DFT results

BC8 C (001) surface, H-capped slab of thickness 8.9 Å
functional: PBEsol
computed band gap: 2.50 eV
experiment: bulk C (diamond, Fd-3m): band gap 5.47 eV (300 K)

In4Se3S in Cm
functional: HSE06@PBE
computed band gap: 1.01 eV

orthorhombic ZrCaO3
functional: HSE06@PBE
computed band gap: 5.94 eV

alpha-quartz SiO2 (0001) surface in P3221, film thickness 7.3 Å
functional: HSE06@PBE
computed band gap: 5.54 eV
experiment: bulk SiO2 (quartz, P3121): band gap 9.0 eV (approximate)

orthorhombic Zn3S2Se (100) surface in Imm2, film thickness 3.8 Å
functional: PBEsol
computed band gap: 3.30 eV

hexagonal AlCoZr6Sb in P-62m
functional: LDA
computed band gap: 0.00 eV

monoclinic ZnMg4HgS4Se2 in Cm
functional: r²SCAN+D4
computed band gap: 2.02 eV

Sr2PbO4-type SnCd2O4
functional: LDA
computed band gap: 0.33 eV